Calculations on a thin (110)-oriented layer of Sc5GeS4 (parent-cubic {210} orientation, with a thickness of about 12 Å) with optB88-vdW yield a DOS near EF (about ±0.2 eV) of 0.504 states/eV per atom.
With PBEsol, we obtain for the (100) surface plane of intermetallic HfNbSn (space group I4/mmm) (thickness t = 6.0 Å) a DOS near EF (about ±0.2 eV) of 1.257 states/eV per atom.
Calculations on the (010) surface plane of intermetallic Sr2MgPt2Sn3 (space group Cm) (thickness t = 8.8 Å) with PBEsol yield a DOS near EF (about ±0.2 eV) of 0.430 states/eV per atom.
With PBEsol, we obtain for the (110) surface of CaPb (space group P4/mmm) (12.6 Å film) (remark: doubtful) a DOS near EF (about ±0.2 eV) of 0.623 states/eV per atom.